{"formula": "Pt₄Co₅", "sg": "#139", "xc": "DFT (r2SCAN)", "net moment [μB/atom]": 1.26}
{"formula": "Mn₂LiS₄", "sg": "#10", "xc": "DFT (r2SCAN)", "net moment [μB/atom]": 0.00}
{"formula": "CsGdCr2O8", "sg": "P-3m1", "xc": "DFT (r2SCAN)", "net moment [μB/atom]": 0.00}
{"formula": "Ru₃La₂Si", "sg": "#166", "xc": "DFT (r2SCAN)", "net moment [μB/atom]": 0.00}
{"formula": "V₂ZnO₄", "sg": "#1", "xc": "r2SCAN+U", "net moment [μB/atom]": 0.14}
{"formula": "K2La2PaS6", "sg": "C2/m", "xc": "r2SCAN+rVV10", "net moment [μB/atom]": 0.09}
{"formula": "Rb2CuCl3F", "sg": "Amm2", "xc": "r2SCAN+rVV10", "net moment [μB/atom]": 0.00}
{"formula": "VCr₂AlS₆", "sg": "#146", "xc": "DFT (r2SCAN)", "net moment [μB/atom]": 0.80}